Calculated properties

Q: What does DFT-PBE give for a neutral O interstitial in Nb2WCN2 (P3m1) (24-atom cell)?
A: The largest shift of a host atom is 0.681 Å.

Q: What does DFT-PBE give for LaScTaNbO8 (I-4, tetragonal) (remark: doubtful: it includes the strain energy of another functional's geometry)?
A: The energy of formation is -3.1 eV/atom.